Computed values

crystal & space group & system & method & remark & result \\
\hline
A-lanthanum oxide & - & Al$_{La}$-N$_{O}$, charge 0, spin 1/2, on the O site with 6 La at a mean 2.73 Å, about Cs symmetry, nucleus: O with 1 Al at 1.80 Å and 3 La at 2.55 to 2.66 Å, 3.2 Å from the atom with the most spin, mean of 2 alike & HSE06 hybrid DFT & this charge is never the stable one & a$_{iso}$(¹⁷O) -4.40 MHz; ¹⁷O anisotropic HFCC A$_{aniso}$ (A∥ = A$_{iso}$ + 2A_aniso) -2.94 MHz; oxygen-17 quadrupole coupling constant (QCC) -1.54 MHz; asymmetry parameter of the electric-field-gradient (EFG) tensor 0.36; integrated spin magnetization in the atom's Voronoi volume 0.018 electrons; local s-channel spin population (PAW-sphere projection) 0.001 electrons \\
hafnium oxide & Pca2$_{1}$, #29 & N$_{O}$-N$_{O}$, charge +1, spin 1/2, on the O site with 3 Hf at a mean 2.10 Å and the O site with 3 Hf at a mean 2.10 Å, about C1 symmetry, nucleus: O with 4 Hf at 2.11 to 2.25 Å, 3.14 Å from the atom with the most spin & HSE06 hybrid DFT & the electron may be partly the host's own & a$_{iso}$(¹⁷O) -3.73 MHz; ¹⁷O anisotropic HFCC A$_{aniso}$ (A∥ = A$_{iso}$ + 2A_aniso) -1.47 MHz; oxygen-17 quadrupole coupling constant (QCC) -0.92 MHz; asymmetry parameter of the electric-field-gradient (EFG) tensor 0.28; integrated spin magnetization in the atom's Voronoi volume 0.006 electrons; atomic p spin population ρ$_{p}$ (PAW sphere) 0.004 electrons \\
zinc oxide & - & Li$_{Zn}$-V$_{O}$, charge 0, spin 1/2, about Cs symmetry, nucleus: O with 4 Zn at 1.93 to 1.99 Å, 4.56 Å from the atom with the most spin & DD-PBE0 on HSE06 geometries & this charge is never the stable one & a$_{iso}$(¹⁷O) -14.3 MHz; ¹⁷O anisotropic HFCC A$_{aniso}$ (A∥ = A$_{iso}$ + 2A_aniso) -2.78 MHz; oxygen-17 quadrupole coupling constant (QCC) -0.97 MHz; integrated spin magnetization in the atom's Voronoi volume 0.018 electrons \\
α-quartz SiO2 & P3221 & C on Si's site next to S on O's site, charge +1, spin 1/2, about C1 symmetry, nucleus: O with 2 Si at 1.61 Å, 3.29 Å from the atom with the most spin & DD-PBE0 on HSE06 geometries & - & a$_{iso}$(¹⁷O) -6.71 MHz; ¹⁷O anisotropic HFCC A$_{aniso}$ (A∥ = A$_{iso}$ + 2A_aniso) -1.60 MHz; oxygen-17 quadrupole coupling constant (QCC) -5.38 MHz; integrated spin magnetization in the atom's Voronoi volume 0.015 electrons \\